Simulation summary

Crystal & Case & Functional & Remark & O 1s binding energy shift in the initial-state approximation, relative to the O mean in the pristine film [eV] & ΔEB(O 1s, initial state) with respect to the same site in the defect-free cell [eV] \\
\hline
amorphous In-Ga-Zn oxide (In:Ga:Zn = 1:1:4) & O atom (bonded to 2 Ga and 2 Zn; 3.50 Å from the defect) at interstitial H (charge -1; as a hydroxyl; nearest metals Zn at 2.3 Å, Zn at 2.5 Å, Zn at 2.5 Å, Zn at 2.6 Å and Ga at 2.9 Å) & r²SCAN & not checked against measurements; a learned potential made the glass; it may ionize in a larger cell; metals trap two of the electrons, and in HSE06 such forms are almost never as stable as charge +1; includes a lasting rearrangement of the glass; without the cell's charged background, about 0.2 eV higher per unit of positive charge; with the core hole its sign may differ & 0.11 & -0.45 \\
amorphous In-Ga-Zn oxide (In:Ga:Zn = 2:3:1) & O atom (bonded to 1 In and 2 Ga; 3.84 Å from the defect) at an O vacancy (charge +2; the missing O was bonded to 1 In and 2 Ga; nearest metals Ga at 2.2 Å, In at 2.2 Å, Ga at 2.8 Å, Zn at 3.0 Å and In at 3.1 Å) & r²SCAN & not checked against measurements; a learned potential made the glass; without the cell's charged background, about 0.2 eV higher per unit of positive charge; with the core hole its sign may differ & -0.26 & -0.11 \\
a-In-Ga-O (cation ratio In:Ga = 2:1) & O atom (bonded to 2 In and 1 Ga; 2.86 Å from the defect) at interstitial H (charge -1; as a hydroxyl; nearest metals In at 2.5 Å, Ga at 2.6 Å, In at 2.6 Å, In at 2.7 Å and In at 3.3 Å) & r²SCAN & not checked against measurements; a learned potential made the glass; metals trap two of the electrons, and in HSE06 such forms are almost never as stable as charge +1; without the cell's charged background, about 0.2 eV higher per unit of positive charge; with the core hole its sign may differ & -0.62 & -0.13 \\
amorphous Ga-Zn oxide (Ga:Zn = 1:5) & O atom (bonded to 1 Ga and 2 Zn; 3.60 Å from the defect) at an O vacancy holding two H (charge +2; as one H on metal and a hydroxyl; the missing O was bonded to 1 Ga and 3 Zn; nearest metals Ga at 1.7 Å, Zn at 2.1 Å, Zn at 2.1 Å, Zn at 2.3 Å and Zn at 3.4 Å) & r²SCAN & not checked against measurements; a learned potential made the glass; without the cell's charged background, about 0.2 eV higher per unit of positive charge; with the core hole its sign may differ & -0.10 & 0.08 \\
amorphous In-Ga-Zn oxide (In:Ga:Zn = 2:1:1) & O atom (bonded to 3 In; 2.81 Å from the defect) at an O vacancy holding one H (charge +1; as H on metal; the missing O was bonded to 3 In and 1 Zn; nearest metals In at 2.0 Å, Zn at 2.0 Å, In at 2.3 Å, In at 2.4 Å and Ga at 3.2 Å) & r²SCAN & not checked against measurements; a learned potential made the glass; without the cell's charged background, about 0.2 eV higher per unit of positive charge; with the core hole its sign may differ & -0.29 & 0.31 \\
amorphous Ga-Zn oxide (Ga:Zn = 1:1) & O atom (bonded to 2 Ga and 1 Zn; 3.59 Å from the defect) at an O vacancy (charge +2; the missing O was bonded to 1 Ga and 3 Zn; nearest metals Ga at 2.2 Å, Zn at 2.7 Å, Zn at 2.8 Å, Zn at 2.8 Å and Zn at 3.1 Å) & r²SCAN & not checked against measurements; a learned potential made the glass; includes a lasting rearrangement of the glass; without the cell's charged background, about 0.2 eV higher per unit of positive charge; with the core hole its sign may differ & 0.15 & 0.08 \\
a-Ga-Zn-O (cation ratio Ga:Zn = 5:1) & O atom (bonded to 2 Ga and 1 Zn; 3.67 Å from the defect) at an O vacancy (charge +2; the missing O was bonded to 4 Ga; nearest metals Ga at 2.0 Å, Ga at 2.1 Å, Ga at 2.3 Å, Ga at 2.4 Å and Ga at 3.6 Å) & r²SCAN & not checked against measurements; a learned potential made the glass; without the cell's charged background, about 0.2 eV higher per unit of positive charge; with the core hole its sign may differ & 0.39 & -0.01 \\
amorphous In-Ga oxide (In:Ga = 1:2) & O atom (bonded to 3 Ga; 3.49 Å from the defect) at interstitial H (charge -1; as a hydroxyl; nearest metals Ga at 2.4 Å, In at 2.8 Å, Ga at 2.9 Å, Ga at 3.1 Å and Ga at 3.4 Å) & r²SCAN & not checked against measurements; a learned potential made the glass; metals trap two of the electrons, and in HSE06 such forms are almost never as stable as charge +1; without the cell's charged background, about 0.2 eV higher per unit of positive charge; with the core hole its sign may differ & 0.43 & 0.14 \\
amorphous oxide with a metal composition of In:Ga:Zn = 1:4:1 & O atom (bonded to 3 Ga; 2.91 Å from the defect) at an O vacancy with one H 2.5 Å away (charge +1; as H on metal; the missing O was bonded to 3 Ga; the metals nearest to the vacant site are Ga at 1.8 Å, Ga at 2.2 Å, Ga at 2.3 Å, Zn at 2.8 Å and Ga at 3.1 Å) & r²SCAN & not checked against measurements; a learned potential made the glass; without the cell's charged background, about 0.2 eV higher per unit of positive charge; with the core hole its sign may differ & 0.21 & -0.08 \\
amorphous oxide with a metal composition of In:Ga:Zn = 3:2:1 & O atom (bonded to 3 In; 2.54 Å from the defect) at an O vacancy holding two H (charge 0; as two H on metals; the missing O was bonded to 1 In, 1 Ga and 1 Zn; nearest metals Ga at 1.8 Å, Zn at 1.9 Å, In at 2.2 Å, Ga at 3.2 Å and Ga at 3.5 Å) & r²SCAN & not checked against measurements; a learned potential made the glass; with the core hole its sign may differ & -0.21 & 0.12 \\
amorphous oxide with a metal composition of In:Ga:Zn = 1:1:2 & O atom (bonded to 2 Ga and 1 Zn; 3.86 Å from the defect) at an O vacancy (charge +2; the missing O was bonded to 4 Zn; nearest metals Zn at 2.2 Å, Zn at 2.5 Å, Zn at 2.6 Å, Ga at 3.3 Å and Ga at 3.6 Å) & r²SCAN & not checked against measurements; a learned potential made the glass; without the cell's charged background, about 0.2 eV higher per unit of positive charge; with the core hole its sign may differ & 0.04 & 0.00 \\
amorphous Ga2O3 & O atom (bonded to 3 Ga; 3.19 Å from the defect) at interstitial H (charge +1; as a hydroxyl; nearest metals Ga at 2.5 Å, Ga at 2.5 Å, Ga at 2.6 Å, Ga at 2.8 Å and Ga at 2.8 Å) & r²SCAN & not checked against measurements; a learned potential made the glass; without the cell's charged background, about 0.2 eV higher per unit of positive charge; with the core hole its sign may differ & -0.15 & 0.30 \\
low-density a-InGaZnO4 (ρ = 5.24 g/cm³) & O atom (bonded to 2 In and 1 Zn; 2.34 Å from the defect) at an O vacancy with one H 4.2 Å away (charge -1; as H on metal; the missing O was bonded to 2 In and 1 Zn; the metals nearest to the vacant site are In at 1.6 Å, In at 1.8 Å, Zn at 2.2 Å, Zn at 2.6 Å and In at 3.4 Å) & r²SCAN & not checked against measurements; a learned potential made the glass; metals trap two of the electrons, and in HSE06 such forms are almost never as stable as charge +1; without the cell's charged background, about 0.2 eV higher per unit of positive charge; with the core hole its sign may differ & -0.89 & -0.42 \\
amorphous In-Ga oxide (In:Ga = 1:5) & O atom (bonded to 1 In and 2 Ga; 3.43 Å from the defect) at an O vacancy with two H 4.2 and 7.2 Å away (charge +2; as one H on metal and a hydroxyl; the missing O was bonded to 3 Ga; the metals nearest to the vacant site are Ga at 1.9 Å, Ga at 2.2 Å, Ga at 2.3 Å, Ga at 3.0 Å and Ga at 3.0 Å) & r²SCAN & not checked against measurements; a learned potential made the glass; without the cell's charged background, about 0.2 eV higher per unit of positive charge; with the core hole its sign may differ & 0.26 & -0.53 \\
amorphous oxide with a metal composition of In:Ga:Zn = 2:1:2 & O atom (bonded to 1 In, 1 Ga and 1 Zn; 3.30 Å from the defect) at interstitial H (charge -1; as a hydroxyl; nearest metals Zn at 2.3 Å, Zn at 2.4 Å, In at 2.4 Å, Zn at 2.5 Å and Ga at 3.3 Å) & r²SCAN & not checked against measurements; a learned potential made the glass; it may ionize in a larger cell; metals trap two of the electrons, and in HSE06 such forms are almost never as stable as charge +1; without the cell's charged background, about 0.2 eV higher per unit of positive charge; with the core hole its sign may differ & -0.21 & 0.00 \\
amorphous In-Zn oxide (In:Zn = 5:1) & O atom (bonded to 2 In and 1 Zn; to 3 In and 1 Zn without the defect; 3.47 Å from the defect) at an O vacancy (charge 0; the missing O was bonded to 4 In; nearest metals In at 1.9 Å, In at 2.3 Å, In at 2.5 Å, In at 2.7 Å and Zn at 3.1 Å) & r²SCAN & not checked against measurements; a learned potential made the glass; it may ionize in a larger cell; with the core hole its sign may differ & -0.46 & -0.14 \\
amorphous oxide with a metal composition of In:Ga:Zn = 4:1:1 & O atom (bonded to 4 In; 2.86 Å from the defect) at an O vacancy (charge +2; the missing O was bonded to 2 In and 1 Zn; nearest metals Zn at 1.9 Å, In at 1.9 Å, In at 2.3 Å, In at 3.1 Å and In at 3.2 Å) & r²SCAN & not checked against measurements; a learned potential made the glass; without the cell's charged background, about 0.2 eV higher per unit of positive charge; with the core hole its sign may differ & 0.55 & 0.15 \\
amorphous oxide with a metal composition of In:Ga:Zn = 3:1:1 & O atom (bonded to 3 In and 1 Zn; 2.91 Å from the defect) at an O vacancy holding one H (charge -1; as H on metal; the missing O was bonded to 2 In and 2 Zn; nearest metals Zn at 1.9 Å, In at 2.2 Å, In at 2.3 Å, Zn at 2.3 Å and Zn at 3.0 Å) & r²SCAN & not checked against measurements; a learned potential made the glass; it may ionize in a larger cell; metals trap two of the electrons, and in HSE06 such forms are almost never as stable as charge +1; without the cell's charged background, about 0.2 eV higher per unit of positive charge; with the core hole its sign may differ & 0.15 & 0.03 \\
a-In-Ga-O (cation ratio In:Ga = 3:1) & O atom (bonded to 2 In and 1 Ga; 2.06 Å from the defect) at an O vacancy (charge +2; the missing O was bonded to 2 In and 2 Ga; nearest metals Ga at 2.3 Å, In at 2.3 Å, Ga at 2.4 Å, In at 2.6 Å and Ga at 3.4 Å) & r²SCAN & not checked against measurements; a learned potential made the glass; includes a lasting rearrangement of the glass; without the cell's charged background, about 0.2 eV higher per unit of positive charge; with the core hole its sign may differ & 0.25 & 0.56 \\
amorphous oxide with a metal composition of In:Ga:Zn = 2:1:3 & O atom (bonded to 3 In and 1 Ga; 3.58 Å from the defect) at interstitial H (charge +1; as a hydroxyl; nearest metals Ga at 2.2 Å, Zn at 2.4 Å, Zn at 2.6 Å, Ga at 2.9 Å and In at 2.9 Å) & r²SCAN & not checked against measurements; a learned potential made the glass; without the cell's charged background, about 0.2 eV higher per unit of positive charge; with the core hole its sign may differ & 0.29 & 0.11 \\
amorphous In-Ga-Zn oxide (In:Ga:Zn = 1:3:6) & O atom (bonded to 1 Ga and 2 Zn; 2.62 Å from the defect) at an O vacancy holding two H (charge +2; as one H on metal and a hydroxyl; the missing O was bonded to 1 Ga and 3 Zn; nearest metals Ga at 1.6 Å, Zn at 2.1 Å, Zn at 2.1 Å, Zn at 2.6 Å and In at 3.4 Å) & r²SCAN & not checked against measurements; a learned potential made the glass; without the cell's charged background, about 0.2 eV higher per unit of positive charge; with the core hole its sign may differ & 0.08 & 0.43 \\
amorphous oxide with a metal composition of In:Ga:Zn = 1:2:1 & O atom (bonded to 2 Ga and 1 Zn; 3.72 Å from the defect) at interstitial H (charge -1; as a hydroxyl; nearest metals Ga at 2.4 Å, Ga at 2.4 Å, In at 2.8 Å, Ga at 2.9 Å and Ga at 3.0 Å) & r²SCAN & not checked against measurements; a learned potential made the glass; it may ionize in a larger cell; metals trap two of the electrons, and in HSE06 such forms are almost never as stable as charge +1; includes a lasting rearrangement of the glass; without the cell's charged background, about 0.2 eV higher per unit of positive charge; with the core hole its sign may differ & -0.11 & 0.23 \\
a-In-Zn-O (cation ratio In:Zn = 1:5) & O atom (bonded to 1 In and 3 Zn; 3.46 Å from the defect) at an O vacancy (charge +2; the missing O was bonded to 4 Zn; nearest metals Zn at 1.7 Å, Zn at 2.4 Å, Zn at 2.7 Å, Zn at 2.9 Å and In at 3.1 Å) & r²SCAN & not checked against measurements; a learned potential made the glass; includes a lasting rearrangement of the glass; without the cell's charged background, about 0.2 eV higher per unit of positive charge; with the core hole its sign may differ & 0.04 & 0.03 \\
amorphous Ga-Zn oxide (Ga:Zn = 1:2) & O atom (bonded to 1 Ga and 3 Zn; 2.98 Å from the defect) at an O vacancy holding one H (charge -1; as H on metal; the missing O was bonded to 1 Ga and 3 Zn; nearest metals Zn at 1.7 Å, Ga at 1.9 Å, Zn at 1.9 Å, Zn at 2.0 Å and Zn at 3.5 Å) & r²SCAN & not checked against measurements; a learned potential made the glass; it may ionize in a larger cell; metals trap two of the electrons, and in HSE06 such forms are almost never as stable as charge +1; without the cell's charged background, about 0.2 eV higher per unit of positive charge; with the core hole its sign may differ & -0.52 & -0.15 \\
a-In-Zn-O (cation ratio In:Zn = 1:2) & O atom (neighbours Zn at 2.00 Å (which has 3 O), In at 2.11 Å (6 O), In at 2.20 Å (6 O), Zn at 2.38 Å (4 O); 2.7 Å from the defect) at an O vacancy holding two H (charge 0; as two H on metals; the missing O was bonded to 2 In and 2 Zn; nearest metals In at 2.1 Å, Zn at 2.2 Å, Zn at 2.4 Å, In at 2.8 Å and Zn at 3.0 Å) & r²SCAN & not checked against measurements; a learned potential made the glass; includes a lasting rearrangement of the glass; with the core hole its sign may differ & -0.20 & -0.64 \\
amorphous In-Ga oxide (In:Ga = 1:1) & O atom (bonded to 2 In and 1 Ga; 3.04 Å from the defect) at an O vacancy (charge 0; the missing O was bonded to 3 In and 1 Ga; nearest metals In at 1.7 Å, In at 2.0 Å, In at 2.4 Å, Ga at 2.4 Å and Ga at 3.4 Å) & r²SCAN & not checked against measurements; a learned potential made the glass; with the core hole its sign may differ & -0.65 & 0.14 \\
a-In-Zn-O (cation ratio In:Zn = 2:1) & O atom (bonded to 3 In and 1 Zn; 2.85 Å from the defect) at an O vacancy holding one H (charge +1; as H on metal; the missing O was bonded to 3 In and 1 Zn; nearest metals In at 2.0 Å, Zn at 2.2 Å, In at 2.2 Å, In at 2.7 Å and Zn at 3.3 Å) & r²SCAN & not checked against measurements; a learned potential made the glass; without the cell's charged background, about 0.2 eV higher per unit of positive charge; with the core hole its sign may differ & 0.22 & -0.04 \\
amorphous In-Ga-Zn oxide (In:Ga:Zn = 5:1:3) & O atom (bonded to 1 In and 3 Zn; to 2 In and 2 Zn without the defect; 3.30 Å from the defect) at an O vacancy with one H 2.5 Å away (charge -1; as H on metal; the missing O was bonded to 2 In, 1 Ga and 1 Zn; the metals nearest to the vacant site are In at 1.8 Å, In at 1.9 Å, In at 2.7 Å, In at 3.3 Å and Ga at 3.6 Å) & r²SCAN & not checked against measurements; a learned potential made the glass; it may ionize in a larger cell; metals trap two of the electrons, and in HSE06 such forms are almost never as stable as charge +1; without the cell's charged background, about 0.2 eV higher per unit of positive charge; with the core hole its sign may differ & -0.21 & -0.27 \\
amorphous In-Ga-Zn oxide (In:Ga:Zn = 5:1:6) & O atom (bonded to 2 In and 1 Ga; 3.77 Å from the defect) at an O vacancy with one H 2.6 Å away (charge -1; as H on metal; the missing O was bonded to 2 In and 2 Zn; the metals nearest to the vacant site are In at 1.6 Å, In at 1.9 Å, Zn at 2.6 Å, Zn at 2.7 Å and Zn at 2.9 Å) & r²SCAN & not checked against measurements; a learned potential made the glass; it may ionize in a larger cell; metals trap two of the electrons, and in HSE06 such forms are almost never as stable as charge +1; without the cell's charged background, about 0.2 eV higher per unit of positive charge; with the core hole its sign may differ & -0.02 & -0.07 \\